First-principles data

Crystal  Case  Functional  Remark  Result
α-cristobalite SiO₂(101) surface with 4.9 single silanol groups/nm²  reaction O-SnMe(NMe2)2* + NH3 → O-SnMe(NH2)(NMe2)* + HNMe2 (co-reactant's ligand exchange; following O-H* + SnMe(NMe2)3 → O-SnMe(NMe2)2* + HNMe2; the grafted Sn is bonded to one O of the surface), in-plane supercell area of 1.63 nm²  rev-vdW-DF2//r2SCAN+rVV10  not checked against measurements  adsorption energy before reaction (negative if bound) -0.62 eV; reaction energy (from the separated reactants to the separated products) 0.06 eV; reaction energy (from the separated reactants to the separated products, at the best site found) -0.04 eV; reaction energy (from the separated reactants to the adsorbed products, before desorption) -0.81 eV; desorption energy of the gaseous product 0.87 eV
I-terminated Ge(100)-(2×1), one I per dimer atom  etch step (*Ge)2(*GeI)GeI + I(g) → (*Ge)2GeI2 + *GeI• (I• breaking the Ge-Ge dimer bond), surface area of 1.28 nm² per cell  HSE06-D3(BJ)//r2SCAN+rVV10  not checked against measurements; without the halogen atom's spin-orbit coupling  adsorption energy before reaction (negative if bound) -0.58 eV
hydroxylated α-Al₂O₃(0001) surface (15.3 bridging OH nm⁻²)  reaction CoCp(CO)2 → Co(C5H5)(CO)* + CO (neutral ligand's displacement), A = 1.37 nm² per surface cell  r2SCAN+rVV10  not checked against measurements  adsorption energy before reaction (negative if bound) -0.82 eV; reaction energy (from the separated reactants to the separated products) 1.06 eV; reaction energy (from the separated reactants to the adsorbed products, before desorption) 0.85 eV; desorption energy of the gaseous product 0.21 eV
hydrogen-covered silicon (001)-2×1 surface containing rebonded SB steps  reaction SiH3(g) + H* → SiH4(g) (abstraction by a radical) at a surface Si atom that is rebonded to a step, A = 4.73 nm² per surface cell  rev-vdW-DF2//r2SCAN+rVV10  not checked against measurements; the surface has already gained unpaired spins  adsorption energy before reaction (negative if bound) -0.71 eV
bixbyite In₂O₃(111) fluorinated to 10.1 F nm⁻²  etch step *InF3 + HF(g) → *InF3-F + H (on 1 O) (HF splitting its H-F bond), at a site with one In that starts bonded to O at 2.09, O at 2.17, O at 2.29, F at 2.11, F at 2.16 and F at 2.24 Å, 1.78 nm² cell  RPBE//r2SCAN+rVV10  not checked against measurements; the surface has many forms, and lower ones may exist  adsorption energy before reaction (negative if bound) -0.38 eV
LaF3(0001)  ligand transfer F* + AlCl2(CH3) → Cl* + AlFCl(CH3), which hands Cl to a top La atom (originally bonded to 9 F), 1.33 nm² cell  HSE06-D3(BJ)//r2SCAN+rVV10  not checked against measurements  adsorption energy before reaction (negative if bound) -2.32 eV
hydroxylated monoclinic ZrO₂(1̄11) surface bearing 2.3 terminal OH, 2.3 bridging OH and 2.3 H₂O per nm²  reaction O-H* + Si2Cl6 → O-Si(SiCl3)Cl2* + HCl (first ligand exchange; SiCl3 = trichlorosilyl), in-plane supercell area of 1.33 nm²  HSE06-D3(BJ)//r2SCAN+rVV10  not checked against measurements  adsorption energy before reaction (negative if bound) -0.83 eV; reaction energy (from the separated reactants to the separated products, at the best site found) -1.26 eV
unpassivated InP(110) surface  reaction Ti(NMe2)4 → Ti(NMe2)3* + NMe2* (dissociative adsorption), A = 1.47 nm² per surface cell  RPBE//r2SCAN+rVV10  not checked against measurements  adsorption energy before reaction (negative if bound) 0.91 eV; reaction energy (from the separated reactants to the product) 0.94 eV; reaction energy (from the separated reactants to the product, at the best site found) 1.16 eV
otherwise H-covered 4H-SiC(0001)  reaction H(g) + NH2* → NH* + H2(g) (abstraction by a radical) at a surface Si atom, neighbouring Si site occupied by H, cell area 0.98 nm²  rev-vdW-DF2//r2SCAN+rVV10  not checked against measurements  adsorption energy before reaction (negative if bound) -0.09 eV; reaction energy (from the separated reactants to the adsorbed products, before desorption) 0.18 eV; desorption energy of the gaseous product 0.05 eV
fluorine-terminated m-HfO₂(1̄11) with a F surface density of 18.3 nm⁻²  ligand transfer F* + Si(CH3)3(NMe2) → NMe2* + SiF(CH3)3, which hands NMe2 to a top Hf atom (originally bonded to 5 F and 3 O), surface area of 1.31 nm² per cell  ωB97M-V//r2SCAN+rVV10  not checked against measurements; the starting site has a lower form; the surface is metastable, as it has a lower form  adsorption energy before reaction (negative if bound) -0.70 eV; reaction energy (from the separated reactants to the separated products) 0.20 eV; reaction energy (from the separated reactants to the adsorbed products, before desorption) -0.21 eV; desorption energy of the gaseous product 0.42 eV; reaction energy (from the separated reactants to the separated products, in the surface's lowest form found) 0.01 eV
bare GaSb(110)  reaction Si2H6(g) → SiH3* + SiH3* (dissociative adsorption; SiH3 goes to the Sb atom and SiH3 to the Ga atom) at two bonded surface atoms (bare Ga and bare Sb), A = 1.58 nm² per surface cell  rev-vdW-DF2//r2SCAN+rVV10  not checked against measurements  adsorption energy before reaction (negative if bound) -0.48 eV; reaction energy (from the separated reactants to the product) -0.71 eV
otherwise clean GaP(001)-2×4 with mixed dimers  reaction AsH2C(CH3)3(g) + Cl* → AsHC(CH3)3* + HCl(g) (exchange with a surface group; the molecule's H atom bonds to the surface group's Cl atom, and the rest of the molecule stays on the surface) at a surface Ga atom, a neighbouring P bears H, 2.36 nm² cell  RPBE//r2SCAN+rVV10  not checked against measurements  adsorption energy before reaction (negative if bound) -0.10 eV; reaction energy (from the separated reactants to the separated products) 1.06 eV; reaction energy (from the separated reactants to the adsorbed products, before desorption) 0.91 eV; desorption energy of the gaseous product 0.15 eV
clean (110) surface of Nb  reaction TiCl4 → TiCl3* + Cl* (dissociative adsorption), A = 1.23 nm² per surface cell  r2SCAN+rVV10  not checked against measurements; a more strongly bound state lies off this path  adsorption energy before reaction (negative if bound) -4.46 eV
clean InAs(001)-β2(2×4)  reaction GaCl3(g) → GaCl2* + Cl* (dissociative adsorption; GaCl2 goes to the As atom and Cl to the In atom) at a threefold atom at the trench's edge and the dimer atom that it bears (bare In and bare As), 2.96 nm² cell  HSE06-D3(BJ)//r2SCAN+rVV10  not checked against measurements  adsorption energy before reaction (negative if bound) -1.93 eV; reaction energy (from the separated reactants to the product) -1.31 eV
fivefold-coordinated site on ScF₃(100)  ligand transfer F* + Al(C2H5)3 → C2H5* + AlF(C2H5)2, which hands C2H5 to a top Sc atom (originally bonded to 5 F), surface area of 1.62 nm² per cell  ωB97M-V//r2SCAN+rVV10  not checked against measurements  adsorption energy before reaction (negative if bound) -2.13 eV; reaction energy (from the separated reactants to the adsorbed products, before desorption) -1.06 eV; reaction energy (from the separated reactants to the separated products, in the surface's lowest form found) 0.71 eV
Cl-terminated Si₀.₅Ge₀.₅(100)-(2×1) surface with one Cl per dimer atom  etch step H(g) → H (on its neighbour Si), with the surface's Si-Si parted (the first reaction of H• near the Si-Si back bond of (*GeCl)(*Si)2SiCl), near the site: one Si atom starts bonded to Si at 2.36, Si at 2.36, Si at 2.39, Ge at 2.41 Å, 1.22 nm² cell  HSE06-D3(BJ)//r2SCAN+rVV10 with a CCSD(T) cluster correction  not checked against measurements; one random arrangement of the alloy  adsorption energy before reaction (negative if bound) -0.02 eV; reaction energy (from the separated reactants to the product) -0.90 eV
β-Si₃N₄(0001) with 6.0 × 10¹⁴ NH₂/cm² and 6.0 × 10¹⁴ NH/cm²  etch step (*N)2GeF2 + HCl(g) → (*N)GeClF2 + *NH (HCl breaking the Ge-N back bond; once the site has reacted with 1 HF; Ge in place of the reacting Si atom; the site also has a dative bond to *NH2), simulation cell of 1.50 nm²  RPBE//r2SCAN+rVV10  not checked against measurements; a proton is already shared or passed in the adsorbed state  adsorption energy before reaction (negative if bound) -0.67 eV
hydroxylated wurtzite ZnO(10-10), with 3.0 terminal OH, 3.0 bridging OH and 3.0 H2O per nm²  reaction O-H* + GaMe3 → O-GaMe2* + CH4 (first ligand exchange), 1.34 nm² cell  rev-vdW-DF2//r2SCAN+rVV10  not checked against measurements  adsorption energy before reaction (negative if bound) -0.75 eV; reaction energy (from the separated reactants to the separated products) -1.89 eV; reaction energy (from the separated reactants to the adsorbed products, before desorption) -2.07 eV; desorption energy of the gaseous product 0.18 eV
HfF₄(100)  ligand transfer F* + TiCl4 → Cl* + TiFCl3, which hands Cl to a top Hf atom (originally bonded to 6 F; already with 1 Cl in place of as many F), surface area of 1.52 nm² per cell  r2SCAN+rVV10  not checked against measurements  adsorption energy before reaction (negative if bound) -0.93 eV; reaction energy (from the separated reactants to the separated products) 0.28 eV; reaction energy (from the separated reactants to the adsorbed products, before desorption) -0.37 eV; desorption energy of the gaseous product 0.64 eV
bare GaAs(110)  etch step PF3(g) → F (on 1 Ga) + PF2 (on 1 As) (PF3 breaking its P-F bond), 1.35 nm² cell  r2SCAN+rVV10  not checked against measurements  adsorption energy before reaction (negative if bound) -0.54 eV; reaction energy (from the separated reactants to the product) -0.15 eV
bare GaN (112̄0) surface  reaction B(C2H5)3(g) → B(C2H5)2* + C2H5* (dissociative adsorption; B(C2H5)2 goes to the N atom and C2H5 to the Ga atom) at two bonded surface atoms (bare Ga and bare N), in-plane supercell area of 1.14 nm²  RPBE//r2SCAN+rVV10  not checked against measurements  adsorption energy before reaction (negative if bound) 0.19 eV; reaction energy (from the separated reactants to the product) -0.54 eV
bixbyite-structure Y₂O₃(111) surface hydroxylated with 3.1 bridge-bonded OH per nm²  reaction O-H* + Si2Cl6 → O-Si(SiCl3)Cl2* + HCl (first ligand exchange; SiCl3 = trichlorosilyl), A = 1.94 nm² per surface cell  ωB97M-V//r2SCAN+rVV10  not checked against measurements  adsorption energy before reaction (negative if bound) -2.78 eV; reaction energy (from the separated reactants to the separated products, at the best site found) -1.36 eV
InN(0001̄) with adsorbed H  reaction GaCl3(g) + H* → GaCl2* + HCl(g) (exchange with a surface group; the molecule's Cl atom bonds to the surface group's H atom, and the rest of the molecule stays on the surface) at a surface N atom, H-covered to 0.75 monolayer, 1.30 nm² periodic surface cell  rev-vdW-DF2//r2SCAN+rVV10  not checked against measurements  adsorption energy before reaction (negative if bound) -3.12 eV; reaction energy (from the separated reactants to the separated products) -0.17 eV; reaction energy (from the separated reactants to the adsorbed products, before desorption) -0.53 eV; desorption energy of the gaseous product 0.36 eV
amorphous Si2N2O with 1.7 NH2, 3.4 OH and 3.4 NH per nm²  etch step (*NH)2(*O)SiF + HF(g) → (*NH)(*O)SiF2 + *NH2 (HF breaking the Si-N back bond, with a neighbouring group of the surface as the proton's relay), at a site where one Si atom starts bonded to F at 1.59, O at 1.64, N at 1.69, N at 1.71 Å, 1.18 nm² cell  ωB97M-V//r2SCAN+rVV10  not checked against measurements; one patch of a glass that a learned potential made; one site of one small amorphous model; the surface is metastable, as it has a lower form  adsorption energy before reaction (negative if bound) -0.80 eV